Relaxed structures from a DFT study of a Ge vacancy near the interface of HfO2/SiO2 on Si0.75Ge0.25(001) strained to Si

They can include metastable forms and reference structures, such as a clean host or a free molecule. Learned potentials proposed many of the starting structures, and made any amorphous part.

A periodic cell (Ge21H4Hf33O130Si100, charge +2), relaxed in HSE06:
288
Lattice="10.8885 0 0 0 10.8885 0 1.0626 -0.3853 38.1647" pbc="T T T"
O 2.887 2.779 0.178
Si 4.091 3.873 0.236
O 8.357 8.15 0.221
Si 9.524 9.278 0.207
Si 2.071 7.086 0.288
Si 4.173 9.415 0.34
Si 1.632 1.772 0.359
Si 7.25 6.993 0.428
Si 7.538 1.801 0.508
Si 9.191 3.561 0.54
Si 0.305 8.155 1.498
Ge 2.873 0.073 1.559
Si 5.721 2.788 1.627
Si 8.569 0.054 1.657
Si 3.112 5.527 1.65
Ge 5.679 8.199 1.731
Ge 0.104 2.761 1.849
Ge 8.344 5.395 1.768
Si 4.343 1.384 2.939
Ge 1.613 4.258 3.032
Si 9.869 6.807 2.963
Si 1.557 9.539 2.969
Si 4.373 6.797 3.133
Ge 7.146 9.625 3.071
Si 9.787 1.27 3.226
Si 6.946 4.096 3.153
Si 5.655 0.051 4.389
Si 8.37 2.713 4.443
Ge 2.978 2.754 4.358
Si 2.944 8.23 4.367
Si 5.689 5.482 4.535
Si 0.208 5.557 4.494
Ge 8.583 8.163 4.493
Si 0.317 10.824 4.509
Si 1.619 1.395 5.783
Si 7.016 1.351 5.757
Si 4.282 4.118 5.776
Si 9.759 4.088 5.787
Si 1.61 6.907 5.762
Si 7.071 6.852 5.837
Si 4.31 9.558 5.76
Si 10.037 9.458 6.012
Si 2.895 -0.023 7.118
Si 8.39 5.437 7.144
Ge 8.412 -0.042 7.164
Si 0.208 2.712 7.153
Ge 5.587 2.672 7.155
Ge 2.889 5.493 7.188
Si 5.653 8.189 7.16
Ge 1.244 9.398 8.156
Si 9.709 1.389 8.532
Si 1.535 4.073 8.53
Si 4.301 6.828 8.534
Si 6.989 9.527 8.549
Si 4.229 1.307 8.569
Ge 6.949 4.097 8.56
Si 9.528 6.602 8.797
Si 10.973 -0.089 9.804
Ge 2.782 8.166 9.787
Si 5.645 0.001 9.911
Si 2.922 2.754 9.881
Si 5.584 5.459 9.944
Ge 8.308 2.682 9.958
Si 11.129 5.406 9.965
Si 8.302 8.196 9.973
Si 1.517 1.308 11.038
Si 4.254 9.534 11.183
Si 4.269 4.082 11.342
Si 9.634 4.104 11.279
Si 1.534 6.812 11.317
Si 6.928 6.783 11.304
Si 9.672 9.53 11.345
Si 6.944 1.312 11.387
Ge 2.913 0.086 12.473
Ge 11.016 2.588 12.474
Si 2.949 5.52 12.676
Ge 8.294 5.461 12.715
Ge 5.579 8.175 12.692
Si 11.056 8.158 12.672
Si 8.286 -0.051 12.773
Si 5.619 2.71 12.751
Ge 1.521 4.026 13.803
Si 1.614 9.571 13.845
Si 4.242 1.303 14.048
Si 9.719 1.285 14.03
Si 9.717 6.833 14.077
Si 6.936 4.069 14.158
Si 4.192 6.883 14.176
Ge 6.976 9.485 14.304
Si 2.596 2.487 15.202
Si 10.889 5.162 15.188
Si 0.507 0.148 15.267
Si 8.665 2.926 15.307
Si 3.217 8.751 15.335
Si 5.799 5.732 15.445
Si 5.014 10.394 15.369
Si 8.219 7.811 15.621
O 1.516 1.36 15.663
O 9.776 4.064 15.717
O 7.035 6.722 15.822
H 0.805 5.735 16.283
O 2.994 3.301 16.532
O 8.149 2.152 16.635
O 11.159 10.226 16.662
H 5.274 -0.055 16.767
O 2.435 8.644 16.787
O 5.084 5.404 16.856
O 8.858 8.057 17.1
Si 1.242 9.359 17.664
O 6.447 3.532 17.962
Si 7.829 2.702 18.139
Si 2.548 3.369 18.098
O 10.02 5.905 18.111
O 1.034 3.98 18.201
Si 5.294 4.625 18.262
O 11.185 8.243 18.331
Si 9.758 7.485 18.353
O 9.193 3.475 18.58
O 2.627 1.885 18.691
O 3.801 4.189 18.741
Si 10.469 4.488 18.791
O 1.933 10.266 18.796
O 7.418 1.506 19.108
O 5.937 5.529 19.429
Si 2.032 0.752 19.668
O 8.995 7.732 19.773
O 11.419 1.252 20.031
O 6.634 10.075 20.119
Si 7.499 0.544 20.402
O 10.675 4.722 20.353
O 9.096 0.263 20.572
O 2.906 0.581 21
Si 6.367 5.179 20.961
Si 10.356 1.025 21.206
O 7.805 4.519 21.226
Si 9.18 7.983 21.377
Hf 5.974 8.801 21.462
O 5.256 4.162 21.586
O 6.364 6.658 21.64
O 10.352 8.937 21.738
O 7.047 1.208 21.789
O 3.23 5.761 21.825
O 10.01 2.413 22.039
Hf 9.689 4.459 21.992
O 4.132 8.227 22.017
O 9.294 6.57 22.215
O 7.838 8.561 22.188
O 2.839 3.147 22.321
O 1.541 7.705 22.304
Si 3.869 4.372 22.354
O 11.001 0.271 22.485
Si 3.001 7.191 22.525
O 5.387 10.265 22.734
Hf 3.123 1.038 22.925
O 11.26 4.803 23.299
Hf 0.681 9.233 23.277
O 2.574 9.964 23.428
Hf 7.558 6.641 23.483
Hf 6.561 0.85 23.686
O 4.872 1.938 23.731
O 1.567 1.818 23.863
O 3.823 4.603 24.006
O 6.453 5.015 23.982
Hf 10.419 1.543 24.107
O 8.838 4.865 24.092
O 8.389 1.987 24.156
O 3.334 7.218 24.197
O 5.862 7.614 24.19
Hf 1.826 3.83 24.331
Hf 4.422 9.201 24.29
O 11.444 7.83 24.812
Hf 10.409 6.033 24.884
O 8.712 7.438 24.936
O 10.632 10.617 24.894
Hf 5.024 5.922 25.148
O 6.203 10.157 25.051
O 3.694 0.329 25.223
Hf 7.481 3.61 25.175
O 10.991 3.063 25.414
O 1.359 5.485 25.607
O 6.558 1.681 25.683
Hf 4.519 2.192 25.863
O 2.695 3.008 26.047
O 5.567 4.011 26.09
Hf 2.137 7.317 26.166
O 3.692 8.773 26.184
O 6.682 6.273 26.488
O 3.737 6.028 26.668
O 8.6 9.768 26.675
O 9.774 5.997 26.762
Hf 6.818 -0.245 26.911
Hf 8.29 7.582 26.938
Hf 10.518 10.431 26.947
O 1.447 0.777 27.029
O 1.267 9.122 27.031
O 7.969 3.753 27.071
Hf 3.008 10.472 27.069
O 9.921 1.459 27.207
Hf 0.925 2.715 27.316
O 4.673 0.906 27.509
O 6.502 8.824 27.726
Hf 6.497 4.923 28.057
O 1.915 6.892 28.224
O 9.966 7.931 28.178
O 7.246 1.14 28.341
O 10.373 3.914 28.367
Hf 8.858 2.499 28.538
O 2.232 3.783 28.486
O 4.897 3.682 28.638
Hf 3.365 5.472 28.65
O 8.017 6.172 28.707
Hf 9.95 5.863 28.897
O 5.204 6.402 29.008
O 2.765 9.706 29.03
O 10.614 10.327 29.033
Hf 0.824 8.513 29.13
Hf 5.582 1.88 29.358
O 0.916 1.869 29.54
O 7.286 3.465 29.575
Hf 5.769 8.337 29.554
O 5.385 10.477 29.807
O 3.724 1.505 30.079
O 11.048 6.946 30.283
O 9.25 1.862 30.432
Hf 2.353 2.972 30.367
O 2.883 5.113 30.543
O 7.378 8.225 30.549
Hf 10.885 0.486 30.742
Hf 3.59 10.36 30.68
O 9.541 4.63 30.947
O 0.92 9.361 31.044
O 4.415 8.483 31.071
O 5.862 2.477 31.418
Hf 7.925 3.235 31.553
O 1.945 0.848 31.789
O 1.075 3.687 31.846
Si 7.719 8.422 32.11
O 3.527 3.399 32.23
Si 10.593 4.491 32.15
O 7.085 4.915 32.275
Hf 11.165 7.863 32.285
O 2.408 7.217 32.434
O 9.179 7.867 32.382
O 9.89 0.096 32.452
O 7.468 9.965 32.503
Hf 2.525 5.192 32.613
Si 4.837 2.598 32.68
O 7.838 1.725 32.834
O 11.25 5.815 32.786
O 6.523 7.595 32.934
O 3.227 9.847 32.88
Si 8.424 0.255 33.096
O 4.25 1.137 33.091
O 4.748 5.958 33.129
Hf 4.072 7.961 33.114
Si 2.75 0.477 33.167
O 9.81 3.591 33.287
Si 6.395 5.948 33.265
O 5.44 3.308 34.028
O 11.217 8.694 34.107
O 1.943 0.788 34.504
O 2.45 5.207 34.593
O 8.289 0.065 34.728
O 7.207 5.851 34.69
Si 10.013 3.436 34.925
O 3.441 7.63 34.997
O 11.537 2.894 35.301
O 8.843 2.492 35.491
Si 5.137 2.785 35.542
O 9.643 4.897 35.505
O 9.292 7.456 35.458
Si 10.791 8.123 35.53
Si 1.979 1.96 35.62
O 3.515 2.527 35.563
Si 8.504 6.057 35.64
Si 2.474 6.463 35.593
Si 7.84 1.237 35.73
O 6.232 1.575 35.712
O 11.864 6.989 35.946
O 5.468 3.778 36.814
O 10.833 9.206 36.793
O 1.883 1.281 37.105
O 2.913 5.899 37.074
O 7.881 6.009 37.156
O 8.146 0.763 37.252
H 5.918 9.595 37.317
H 10.798 3.627 37.414
O 4.146 7.911 38.052

A periodic cell (Ge21H4Hf33O130Si100, charge +1, net moment 1 μB), relaxed in HSE06:
288
Lattice="10.8885 0 0 0 10.8885 0 1.0626 -0.3853 38.1647" pbc="T T T"
O 2.885 2.789 0.16
Si 4.089 3.882 0.249
O 8.357 8.153 0.203
Si 9.523 9.282 0.22
Si 2.071 7.097 0.305
Si 1.631 1.784 0.375
Si 7.249 7 0.442
Si 4.17 9.42 0.353
Si 7.539 1.808 0.524
Si 9.189 3.57 0.554
Si 0.303 8.162 1.513
Ge 2.871 0.081 1.568
Si 5.719 2.797 1.634
Si 8.571 0.059 1.666
Si 3.109 5.536 1.662
Ge 5.677 8.205 1.742
Ge 8.345 5.404 1.781
Ge 0.11 2.782 1.861
Si 4.341 1.395 2.947
Si 9.869 6.814 2.983
Si 1.559 9.548 2.982
Ge 1.606 4.286 3.059
Si 4.368 6.807 3.149
Ge 7.149 9.63 3.079
Si 9.792 1.283 3.231
Si 6.944 4.103 3.163
Si 5.66 0.059 4.389
Ge 2.974 2.766 4.363
Si 2.941 8.238 4.386
Si 8.376 2.725 4.454
Si 5.687 5.489 4.546
Si 0.216 5.59 4.532
Ge 8.575 8.165 4.503
Si 0.315 10.834 4.517
Si 1.623 1.404 5.788
Si 7.016 1.358 5.761
Si 4.276 4.124 5.786
Si 9.749 4.112 5.803
Si 1.586 6.981 5.834
Si 4.321 9.569 5.76
Si 7.08 6.839 5.852
Si 10.031 9.463 6.007
Si 2.908 -0.012 7.119
Ge 8.404 -0.045 7.172
Si 0.21 2.723 7.152
Ge 5.586 2.674 7.167
Ge 2.878 5.495 7.197
Si 8.406 5.458 7.19
Si 5.659 8.191 7.157
Ge 1.267 9.355 8.091
Si 9.718 1.38 8.525
Ge 6.966 4.098 8.536
Si 4.311 6.816 8.53
Si 4.229 1.309 8.571
Si 1.517 4.086 8.55
Si 9.691 6.782 8.61
Si 6.996 9.514 8.563
Ge 2.784 8.145 9.781
Si 10.983 10.763 9.773
Si 5.642 -0.008 9.908
Si 2.909 2.749 9.88
Si 5.594 5.44 9.937
Si 11.056 5.42 9.935
Si 8.321 8.144 9.937
Ge 8.307 2.675 9.952
Si 1.512 1.281 11.025
Si 4.253 9.515 11.174
Si 4.268 4.074 11.331
Si 9.654 4.082 11.268
Si 1.512 6.781 11.285
Si 6.943 6.783 11.275
Si 9.661 9.504 11.311
Si 6.947 1.301 11.378
Ge 2.911 0.064 12.464
Ge 11.002 2.555 12.462
Si 11.054 8.146 12.649
Si 5.616 2.697 12.74
Ge 8.291 5.441 12.69
Si 2.938 5.506 12.659
Ge 5.577 8.143 12.672
Si 8.291 -0.07 12.755
Ge 1.515 4.002 13.783
Si 1.605 9.556 13.838
Si 4.239 1.288 14.035
Si 9.716 1.263 14.028
Si 6.936 4.059 14.142
Si 9.713 6.815 14.054
Si 4.184 6.869 14.163
Ge 6.971 9.463 14.277
Si 2.592 2.472 15.186
Si 10.883 5.144 15.163
Si 0.504 0.138 15.26
Si 8.662 2.916 15.29
Si 3.215 8.737 15.321
Si 5.015 10.376 15.349
Si 5.799 5.721 15.428
Si 8.217 7.795 15.6
O 1.512 1.351 15.669
O 9.771 4.052 15.72
O 7.031 6.709 15.829
H 0.793 5.714 16.265
O 2.996 3.284 16.525
O 8.148 2.15 16.632
H 5.275 -0.079 16.75
O 11.161 10.222 16.667
O 5.088 5.389 16.849
O 2.441 8.637 16.788
O 8.856 8.043 17.09
Si 1.246 9.35 17.654
O 6.451 3.524 17.985
Si 7.835 2.695 18.13
Si 2.552 3.357 18.083
O 10.02 5.898 18.119
O 1.04 3.969 18.206
Si 5.293 4.618 18.252
Si 9.758 7.481 18.336
O 11.186 8.235 18.331
O 9.197 3.464 18.59
O 2.627 1.876 18.692
O 3.803 4.175 18.739
Si 10.473 4.478 18.783
O 1.928 10.25 18.805
O 7.432 1.497 19.106
O 5.925 5.525 19.429
Si 2.029 0.741 19.659
O 8.999 7.73 19.769
O 11.417 1.246 20.032
O 6.635 10.073 20.123
Si 7.501 0.544 20.4
O 10.678 4.711 20.351
O 9.094 0.253 20.591
O 2.9 0.577 21
Si 6.36 5.174 20.954
Si 10.359 1.02 21.207
O 7.801 4.521 21.233
Si 9.18 7.977 21.369
Hf 5.975 8.793 21.454
O 5.254 4.156 21.591
O 6.355 6.651 21.641
O 7.042 1.21 21.786
O 3.229 5.76 21.829
O 10.345 8.933 21.751
O 10.011 2.407 22.044
Hf 9.69 4.456 21.981
O 4.132 8.228 22.031
O 9.295 6.565 22.214
O 7.835 8.55 22.182
O 2.833 3.148 22.323
O 1.54 7.704 22.309
Si 3.866 4.37 22.355
O 11.009 0.27 22.488
Si 3 7.189 22.53
O 5.395 10.257 22.734
Hf 3.115 1.037 22.917
O 11.256 4.8 23.301
Hf 0.679 9.233 23.281
O 2.575 9.964 23.433
Hf 7.556 6.632 23.476
Hf 6.558 0.848 23.68
O 4.866 1.931 23.727
O 1.566 1.818 23.868
O 3.821 4.599 24.008
O 6.45 5.01 23.986
Hf 10.418 1.543 24.105
O 8.835 4.863 24.096
O 8.387 1.984 24.158
O 3.332 7.214 24.202
O 5.861 7.607 24.195
Hf 1.823 3.829 24.332
Hf 4.424 9.197 24.287
O 11.441 7.831 24.817
Hf 10.406 6.033 24.882
O 8.706 7.435 24.934
O 10.629 10.618 24.897
O 6.202 10.156 25.052
O 3.694 0.327 25.231
Hf 7.48 3.608 25.176
Hf 5.023 5.919 25.151
O 10.989 3.06 25.418
O 1.356 5.484 25.608
O 6.554 1.68 25.681
Hf 4.516 2.188 25.861
O 2.693 3.008 26.051
O 5.565 4.009 26.095
Hf 2.136 7.316 26.169
O 3.69 8.771 26.184
O 6.679 6.273 26.492
O 3.734 6.026 26.671
O 8.598 9.768 26.677
O 9.772 6 26.762
Hf 6.817 -0.242 26.91
Hf 8.288 7.581 26.937
O 1.447 0.776 27.032
O 1.268 9.123 27.034
Hf 10.517 10.431 26.951
O 7.968 3.754 27.073
Hf 3.009 10.47 27.072
O 9.921 1.459 27.213
Hf 0.925 2.714 27.32
O 4.673 0.908 27.511
O 6.498 8.83 27.728
Hf 6.497 4.923 28.061
O 1.917 6.895 28.226
O 9.965 7.934 28.178
O 7.244 1.143 28.341
O 10.373 3.917 28.367
Hf 8.858 2.501 28.542
O 2.231 3.786 28.488
O 4.897 3.688 28.645
Hf 3.365 5.473 28.655
O 8.017 6.174 28.708
Hf 9.95 5.866 28.901
O 5.204 6.407 29.01
O 2.766 9.709 29.035
O 10.613 10.328 29.036
Hf 0.823 8.515 29.136
Hf 5.582 1.882 29.365
O 0.916 1.872 29.541
O 7.288 3.469 29.578
Hf 5.766 8.342 29.558
O 5.387 10.486 29.815
O 3.722 1.509 30.078
O 11.049 6.948 30.281
O 9.252 1.866 30.433
Hf 2.352 2.977 30.373
O 2.884 5.114 30.545
O 7.375 8.23 30.551
Hf 10.885 0.489 30.747
Hf 3.59 10.365 30.688
O 9.543 4.637 30.944
O 0.917 9.364 31.047
O 4.414 8.489 31.072
O 5.858 2.486 31.42
Hf 7.924 3.241 31.56
O 1.942 0.852 31.791
O 1.073 3.69 31.847
Si 7.719 8.424 32.113
O 3.524 3.401 32.234
Si 10.591 4.495 32.152
O 7.084 4.922 32.276
Hf 11.167 7.868 32.299
O 2.408 7.219 32.435
O 9.18 7.867 32.375
O 9.888 0.102 32.454
O 7.47 9.966 32.505
Hf 2.524 5.194 32.624
Si 4.836 2.603 32.687
O 7.833 1.724 32.825
O 11.25 5.819 32.786
O 6.523 7.598 32.937
O 3.221 9.849 32.88
Si 8.422 0.259 33.102
O 4.25 1.136 33.08
O 4.748 5.963 33.13
Hf 4.07 7.963 33.124
Si 2.747 0.481 33.173
O 9.803 3.596 33.282
Si 6.395 5.951 33.274
O 5.44 3.31 34.031
O 11.208 8.703 34.109
O 1.942 0.792 34.507
O 2.456 5.215 34.596
O 8.283 0.073 34.731
O 7.206 5.855 34.693
Si 10.01 3.441 34.928
O 3.436 7.635 34.995
O 11.535 2.897 35.29
O 9.287 7.463 35.449
O 3.512 2.533 35.55
O 8.834 2.499 35.477
O 9.643 4.906 35.497
Si 10.784 8.131 35.54
Si 1.978 1.965 35.63
Si 5.135 2.793 35.554
Si 2.471 6.468 35.606
Si 7.838 1.243 35.742
O 6.229 1.579 35.71
Si 8.503 6.064 35.653
O 11.855 6.987 35.929
O 5.466 3.787 36.816
O 10.837 9.209 36.797
O 1.883 1.29 37.109
O 2.906 5.912 37.082
O 7.883 6.013 37.161
O 8.152 0.776 37.255
H 5.915 9.599 37.327
H 10.777 3.622 37.414
O 4.144 7.918 38.045

A periodic cell (Ge21H4Hf33O130Si100), relaxed in HSE06:
288
Lattice="10.8885 0 0 0 10.8885 0 1.0626 -0.3853 38.1647" pbc="T T T"
O 2.833 2.735 0.144
O 8.355 8.083 0.165
Si 9.503 9.229 0.248
Si 4.051 3.816 0.26
Si 2.043 7.051 0.334
Si 1.604 1.696 0.381
Si 7.234 6.947 0.442
Si 4.147 9.362 0.403
Si 7.521 1.725 0.571
Si 9.182 3.458 0.63
Ge 2.822 0.013 1.605
Si 5.685 2.725 1.634
Si 0.271 8.123 1.559
Si 3.069 5.46 1.657
Si 8.543 10.859 1.729
Ge 8.335 5.354 1.771
Ge 5.682 8.148 1.758
Ge 0.083 2.586 1.926
Si 4.303 1.341 2.957
Ge 1.559 4.17 3.012
Si 9.799 6.796 3.016
Si 6.927 4.048 3.142
Si 4.342 6.754 3.121
Si 1.496 9.512 3.054
Ge 7.156 9.527 3.164
Si 9.795 1.081 3.373
Si 5.612 -0.003 4.383
Ge 2.942 2.714 4.367
Si 8.374 2.673 4.427
Si 0.201 5.487 4.425
Si 2.926 8.172 4.354
Si 5.651 5.431 4.513
Ge 8.633 8.184 4.696
Si 0.251 10.586 4.81
Si 6.94 1.378 5.707
Si 1.446 6.969 5.705
Si 1.595 1.353 5.793
Si 4.208 4.134 5.769
Si 9.72 4.097 5.771
Si 7.022 6.798 5.805
Si 4.26 9.54 5.77
Si 10.754 8.574 6.572
Si 0.215 2.744 7.119
Ge 2.811 5.561 7.128
Si 5.624 8.166 7.128
Si 2.951 0.05 7.163
Ge 8.244 0.079 7.208
Ge 5.579 2.747 7.16
Si 8.395 5.486 7.151
Si 9.736 7.021 8.323
Ge 1.389 9.536 8.307
Si 9.75 1.39 8.49
Si 1.501 4.146 8.511
Ge 6.988 4.146 8.522
Si 4.264 6.837 8.512
Si 6.951 9.502 8.539
Si 4.261 1.385 8.573
Si 11.025 -0.009 9.843
Si 11.036 5.589 9.783
Ge 2.841 8.217 9.825
Si 5.657 0.058 9.906
Ge 8.317 2.714 9.921
Si 2.91 2.832 9.86
Si 5.59 5.491 9.906
Si 8.359 8.188 9.868
Si 1.52 1.411 11.062
Si 9.687 4.199 11.166
Si 1.513 6.835 11.248
Si 6.963 6.851 11.22
Si 4.297 9.569 11.195
Si 4.279 4.133 11.315
Si 9.664 9.563 11.289
Si 6.979 1.347 11.367
Ge 2.926 0.138 12.449
Ge 11.024 2.715 12.448
Ge 8.3 5.496 12.631
Si 2.939 5.568 12.634
Si 11.06 8.199 12.618
Si 5.631 2.75 12.715
Ge 5.635 8.211 12.668
Si 8.318 -0.015 12.752
Ge 1.534 4.098 13.818
Si 1.613 9.613 13.808
Si 4.257 1.349 14.022
Si 9.743 1.358 13.988
Si 9.71 6.871 14.02
Si 6.958 4.12 14.105
Si 4.206 6.928 14.129
Ge 6.999 9.533 14.286
Si 0.519 0.203 15.226
Si 2.61 2.528 15.174
Si 10.88 5.228 15.169
Si 8.678 2.983 15.271
Si 3.225 8.792 15.287
Si 5.023 10.433 15.336
Si 5.811 5.77 15.4
Si 8.222 7.847 15.583
O 1.539 1.399 15.664
O 9.777 4.122 15.729
O 7.03 6.768 15.824
H 0.749 5.83 16.285
O 3.021 3.316 16.53
O 8.155 2.211 16.614
O 11.164 10.279 16.636
H 5.262 -0.03 16.744
O 5.118 5.409 16.831
O 2.445 8.685 16.759
O 8.862 8.073 17.085
Si 1.247 9.399 17.614
O 6.457 3.543 18.017
Si 7.85 2.724 18.119
Si 2.566 3.4 18.078
O 10.029 5.938 18.147
O 1.052 4.011 18.203
Si 5.305 4.653 18.238
Si 9.768 7.525 18.326
O 11.19 8.29 18.313
O 9.209 3.495 18.593
O 2.637 1.928 18.711
O 3.813 4.225 18.737
Si 10.484 4.51 18.78
O 1.931 10.295 18.776
O 7.469 1.51 19.092
O 5.934 5.562 19.424
Si 2.032 0.773 19.644
O 9.012 7.774 19.768
O 11.419 1.268 20.03
O 6.642 10.094 20.12
Si 7.511 0.565 20.391
O 10.691 4.721 20.356
O 9.099 0.263 20.61
Si 6.365 5.192 20.944
O 2.899 0.59 20.989
Si 10.369 1.034 21.208
O 7.804 4.536 21.231
Si 9.182 7.995 21.37
Hf 5.981 8.806 21.441
O 5.257 4.174 21.582
O 6.358 6.664 21.644
O 7.038 1.232 21.776
O 3.23 5.773 21.826
O 10.341 8.948 21.777
Hf 9.695 4.468 21.975
O 4.142 8.237 22.038
O 10.018 2.418 22.051
O 9.294 6.577 22.208
O 7.833 8.564 22.183
O 2.837 3.159 22.317
Si 3.869 4.382 22.347
O 1.547 7.719 22.309
O 11.031 0.285 22.486
Si 3.005 7.201 22.532
O 5.405 10.262 22.728
Hf 3.115 1.047 22.902
O 11.261 4.808 23.303
Hf 0.688 9.245 23.289
O 2.586 9.976 23.431
Hf 7.558 6.638 23.474
Hf 6.563 0.857 23.67
O 4.865 1.93 23.724
O 1.576 1.828 23.869
O 3.826 4.608 24.002
O 6.455 5.013 23.985
Hf 10.426 1.551 24.105
O 8.839 4.87 24.096
O 8.393 1.987 24.156
O 3.336 7.221 24.203
O 5.866 7.609 24.205
Hf 1.83 3.836 24.333
Hf 4.432 9.204 24.286
O 11.448 7.835 24.82
Hf 10.409 6.037 24.884
O 8.71 7.437 24.937
O 10.636 10.623 24.894
O 6.214 10.16 25.044
O 3.704 0.322 25.24
Hf 7.484 3.611 25.176
Hf 5.028 5.92 25.153
O 10.995 3.063 25.419
O 1.361 5.488 25.61
O 6.557 1.683 25.674
Hf 4.519 2.182 25.862
O 2.7 3.01 26.049
O 5.569 4.007 26.09
Hf 2.144 7.316 26.173
O 3.699 8.771 26.186
O 6.686 6.267 26.495
O 3.739 6.023 26.671
O 8.607 9.763 26.678
O 9.775 5.996 26.763
Hf 6.824 -0.246 26.906
Hf 8.294 7.575 26.941
O 1.456 0.773 27.028
O 1.274 9.119 27.039
Hf 10.525 10.429 26.951
O 7.972 3.75 27.072
Hf 3.016 10.465 27.082
O 9.927 1.456 27.211
Hf 0.93 2.71 27.323
O 4.684 0.902 27.512
O 6.501 8.829 27.726
Hf 6.501 4.916 28.063
O 1.929 6.894 28.23
O 9.966 7.924 28.186
O 7.251 1.138 28.335
O 10.376 3.912 28.366
Hf 8.864 2.494 28.546
O 2.235 3.779 28.487
O 4.902 3.682 28.64
Hf 3.37 5.465 28.661
O 8.018 6.168 28.712
Hf 9.951 5.856 28.911
O 5.208 6.4 29.01
O 2.768 9.709 29.046
O 10.618 10.321 29.031
Hf 0.823 8.503 29.145
Hf 5.588 1.875 29.367
O 0.913 1.866 29.533
O 7.291 3.459 29.578
Hf 5.767 8.337 29.56
O 5.398 10.485 29.816
O 3.723 1.504 30.067
O 11.056 6.928 30.279
O 9.254 1.853 30.43
Hf 2.35 2.967 30.375
O 2.888 5.097 30.545
O 7.375 8.219 30.549
Hf 10.886 0.476 30.749
Hf 3.604 10.363 30.697
O 9.544 4.622 30.948
O 4.419 8.483 31.071
O 0.895 9.347 31.051
O 5.857 2.47 31.417
Hf 7.925 3.225 31.57
O 1.938 0.834 31.775
O 1.07 3.673 31.85
Si 7.718 8.402 32.115
O 3.523 3.381 32.233
Si 10.588 4.477 32.162
O 7.07 4.903 32.262
Hf 11.164 7.855 32.32
O 9.885 0.088 32.448
O 2.406 7.201 32.432
O 9.176 7.838 32.364
O 7.473 9.944 32.508
Hf 2.525 5.175 32.636
Si 4.833 2.576 32.687
O 7.83 1.7 32.816
O 11.249 5.802 32.79
O 6.518 7.577 32.931
O 3.202 9.824 32.871
O 4.242 1.099 33.042
Si 8.423 0.239 33.109
O 4.742 5.943 33.125
Hf 4.062 7.944 33.136
Si 2.733 0.458 33.166
O 9.795 3.577 33.287
Si 6.39 5.929 33.271
O 5.437 3.263 34.035
O 11.181 8.698 34.116
O 1.919 0.766 34.489
O 2.46 5.194 34.597
O 8.291 0.048 34.732
O 7.204 5.822 34.679
Si 10.004 3.413 34.943
O 3.426 7.611 34.992
O 11.532 2.869 35.285
O 9.27 7.435 35.432
O 3.507 2.476 35.527
O 8.827 2.466 35.476
O 9.635 4.878 35.504
Si 1.967 1.922 35.636
Si 5.13 2.741 35.564
Si 2.457 6.446 35.616
Si 10.761 8.114 35.552
O 6.233 1.532 35.71
Si 8.491 6.035 35.66
Si 7.844 1.202 35.767
O 11.835 6.96 35.891
O 5.443 3.731 36.822
O 10.824 9.172 36.815
O 1.868 1.228 37.094
O 2.866 5.893 37.089
O 7.85 5.982 37.149
O 8.17 0.723 37.267
H 5.861 9.575 37.373
H 10.802 3.437 37.476
O 4.136 7.853 38.065
